First-principles data

cinnabar (HgS) in P3221 ((0001) plane strained biaxially by +2%) was studied in r²SCAN+D3(BJ), where its strain energy Es equals 1.935 meV per atom and its mean biaxial stress (tension positive) equals 0.671 GPa. Within GGA-PBEsol, In3Al2GaSb6 in P31m (under biaxial strain of +1.5% in the (0001) plane, other dimensions fixed) is found to have a strain energy Es of 4.864 meV per atom and a mean biaxial stress (tension positive) of 1.562 GPa. Within r²SCAN, Tl3In2Cl2Br3 in Cm ((001) plane strained biaxially by -2.4%) is found to have a strain energy Es of 2.503 meV per atom and a mean biaxial stress (tension positive) of -0.468 GPa. Within PET-OMat-S (machine-learned potential), ordered Sn0.5Si0.5O2 in I-4 (-3.6% strain along [100], no Poisson relaxation) is found to have a strain energy Es of 3.658 meV per atom and a uniaxial stress (+ tensile, − compressive) of -1.734 GPa. Within rSCAN, delafossite AgInO2 (-3% strain along [11-20], no Poisson relaxation) is found to have a strain energy Es of 8.518 meV per atom and a uniaxial stress (+ tensile, − compressive) of -5.937 GPa. Cs2ScAlTe4 in C2 (+1% biaxial strain in the (001) plane) was studied in LDA, where its strain energy Es equals 0.619 meV per atom and its mean biaxial stress (tension positive) equals 0.282 GPa. Within r²SCAN+rVV10, AlBN2 in Pm ((100) plane strained biaxially by +1.5%) is found to have a strain energy Es of 3.706 meV per atom and a mean biaxial stress (tension positive) of 4.385 GPa. Within rSCAN, ordered Sc0.5In0.5N in P-4m2 (-1.5% [001] uniaxial strain) is found to have a strain energy Es of 0.571 meV per atom and a uniaxial stress (+ tensile, − compressive) of -0.991 GPa. B2Al4AsSb5 in P3m1 (shear strain of +4.5% between the [0001] and [1-100] directions) was studied in BLYP, where its strain energy Es equals 5.330 meV per atom and its τ equals 1.412 GPa. Within PET-MAD-S 1.6 (machine-learned potential), InGa2N3 in Imm2 (under biaxial strain of +2% in the (100) plane, other dimensions fixed) is found to have a strain energy Es of 12.74 meV per atom and a mean biaxial stress (tension positive) of 7.713 GPa. Ba2SrPbSe4 in P2/m ((001) plane strained biaxially by +2.25%) was studied in LDA, where its strain energy Es equals 6.435 meV per atom and its mean biaxial stress (tension positive) equals 1.427 GPa. Within GGA-PBEsol, Sc2InN3 in I4/mmm ((001) plane strained biaxially by +1.5%) is found to have a strain energy Es of 5.807 meV per atom and a mean biaxial stress (tension positive) of 5.336 GPa. hcp Au in P63/mmc (+1% uniaxial strain along [11-20]) was studied in SevenNet-0 (machine-learned potential), where its strain energy Es equals 0.154 meV per atom and its uniaxial stress (+ tensile, − compressive) equals 0.260 GPa. Sr2CdSb2 in Cmc21 (-1% [001] uniaxial strain) was studied in PET-MAD-S 1.6 (machine-learned potential), where its strain energy Es equals 0.271 meV per atom and its uniaxial stress (+ tensile, − compressive) equals -0.254 GPa. Within r²SCAN, ordered Sn0.125Si0.875 in Cm ((001) plane strained biaxially by +0.8%) is found to have a strain energy Es of 1.552 meV per atom and a mean biaxial stress (tension positive) of 1.415 GPa. Hg2Zn3Se4Te in R3m (+1% biaxial strain in the (0001) plane) was studied in r²SCAN, where its strain energy Es equals 1.574 meV per atom and its mean biaxial stress (tension positive) equals 0.941 GPa.